tetragonal MgSr2BN3 in P4/mmm, no. 123 was studied in r²SCAN, where its conduction-band effective mass equals 0.21 m_e.

Within GGA-PBEsol, chalcopyrite BeSiN2 (+1.5% biaxial strain in the (100) plane, other dimensions held) is found to have a calculated band gap of 3.40 eV.